DFT results

formula	space group	case	theory	result
tetragonal Ge1 Pt4 Si3 Ti4	I-42m	neutral Ti on the Pt site, supercell size: 24 atoms	HSE	calculated electronic gap between occupied and empty levels 0.051 eV; net magnetic moment of the simulation cell (spin only) 4 Bohr magnetons; max. atomic spin moment ms 1.261 Bohr magnetons
monoclinic In1 N8 Sc1 Y6	P2/m	neutral vacancy on the Y sublattice (site 3 of 4), supercell size: 32 atoms, reference: pure elements	MACE-MPA-0 (machine-learned potential)	defect formation enthalpy ΔHf 6.84 eV
BeCN2	I-42d	-	M11	calculated maximum gap around the Fermi energy 10.86 eV; calculated electronic gap between occupied and empty levels 10.86 eV
triclinic Bi1 P2 Te3 Y6	P-1	Sc at the Y position (next to 1 Bi, 2 P and 3 Te), 1/18 substitution	GGA-PBEsol	density of states N(E) averaged over approximately EF ± 0.4 eV 0.334 states/eV per atom
monoclinic Ge1 Se6 Sn2	C2/m	atomically thin sheet, number of layers: 2	r²SCAN	calculated min. direct gap 0.591 eV
NiZrGeAs	P4/nmm	Co substituting for Ni, 1 in 8	GGA-PBEsol	substitution energy E_sub 0.14 eV
(0 1 0)-oriented orthorhombic Cu1 Ga1 Zn3 surface	Cmcm	17.2 Å thin film	r²SCAN	work function φ 4.14 eV
tetragonal Cd1 Mg1 O4 Zn2	P-42m	-	HSE	calculated maximum gap around the Fermi energy 2.418 eV; calculated electronic gap between occupied and empty levels 2.418 eV